[transition-state theory on ωB97M-V//PBE0-D3(BJ)] gas-phase reaction Sn(iPr)(NMe2)3 + HF → Sn(iPr)F(NMe2)2 + HNMe2 (remark: not checked against measurements; the reactants first form a complex; the barrier from the reactants' complex may be much higher; at the collision or kT/h limit): log10 of the rate per molecule in s⁻¹ under 100 Pa of the co-reactant (400 °C) = 6.9
[transition-state theory on CCSD(T)//PBE0-D3(BJ)] gas-phase reaction ZnCp2 + H2O → ZnCp(OH) + CpH (remark: not checked against measurements; the barrier from the reactants' complex may be much higher): log10 of the rate per molecule in s⁻¹ under 100 Pa of the co-reactant (200 °C) = -2.6, log10 of the rate per molecule in s⁻¹ under 100 Pa of the co-reactant (300 °C) = -1.8, log10 of the rate per molecule in s⁻¹ under 100 Pa of the co-reactant (400 °C) = -1.2
[transition-state theory on PBE0-D3(BJ)] gas-phase reaction Ti(C5Me5)(OMe)3 + NH3 → Ti(C5Me5)(NH2)(OMe)2 + MeOH (remark: not checked against measurements; the saddle lies below the separated products; the barrier from the reactants' complex may be much higher): log10 of the rate per molecule in s⁻¹ under 100 Pa of the co-reactant (200 °C) = -5.1, log10 of the rate per molecule in s⁻¹ under 100 Pa of the co-reactant (300 °C) = -3.9, log10 of the rate per molecule in s⁻¹ under 100 Pa of the co-reactant (400 °C) = -2.9
[transition-state theory on CCSD(T)//PBE0-D3(BJ)] gas-phase reaction Ni(Me-amd)2 + H2O → Ni(OH)(Me-amd) + HMe-amd, Me-amd: N,N'-dimethylacetamidinato (remark: not checked against measurements; the saddle lies below the separated products; the products need a change of spin; the barrier from the reactants' complex may be much higher): log10 of the rate per molecule in s⁻¹ under 100 Pa of the co-reactant (200 °C) = -2.2, log10 of the rate per molecule in s⁻¹ under 100 Pa of the co-reactant (300 °C) = -1.2, log10 of the rate per molecule in s⁻¹ under 100 Pa of the co-reactant (400 °C) = -0.6
[transition-state theory on r2SCAN-D4//PBE0-D3(BJ)] gas-phase reaction MoBr4 + SiH4 → MoHBr3 + SiH3Br (remark: not checked against measurements; oxidative addition wasn't searched): log10 of the rate per molecule in s⁻¹ under 100 Pa of the co-reactant (200 °C) = -7.1, log10 of the rate per molecule in s⁻¹ under 100 Pa of the co-reactant (300 °C) = -5.2, log10 of the rate per molecule in s⁻¹ under 100 Pa of the co-reactant (400 °C) = -3.9
[transition-state theory on ωB97M-V//PBE0-D3(BJ)] gas-phase reaction Ru(EtCp)Et(CO)2 + NH3 → RuEt(NH2)(CO)2 + EtCpH (remark: not checked against measurements; the saddle lies below the separated products; the barrier from the reactants' complex may be much higher): log10 of the rate per molecule in s⁻¹ under 100 Pa of the co-reactant (200 °C) = -16.4, log10 of the rate per molecule in s⁻¹ under 100 Pa of the co-reactant (300 °C) = -13.2, log10 of the rate per molecule in s⁻¹ under 100 Pa of the co-reactant (400 °C) = -10.9
[transition-state theory on PBE0-D3(BJ)] gas-phase reaction GaI3 + HF → GaFI2 + HI (remark: not checked against measurements; the saddle lies below the separated products; the barrier from the reactants' complex may be much higher): log10 of the rate per molecule in s⁻¹ under 100 Pa of the co-reactant (200 °C) = -0.7, log10 of the rate per molecule in s⁻¹ under 100 Pa of the co-reactant (300 °C) = 0.1, log10 of the rate per molecule in s⁻¹ under 100 Pa of the co-reactant (400 °C) = 0.6
[transition-state theory on PBE0-D3(BJ)] gas-phase reaction WCl5 + SiH4 → WHCl4 + SiH3Cl (remark: not checked against measurements; spin-orbit coupling is treated only roughly): log10 of the rate per molecule in s⁻¹ under 100 Pa of the co-reactant (200 °C) = -3.2, log10 of the rate per molecule in s⁻¹ under 100 Pa of the co-reactant (300 °C) = -2.1, log10 of the rate per molecule in s⁻¹ under 100 Pa of the co-reactant (400 °C) = -1.3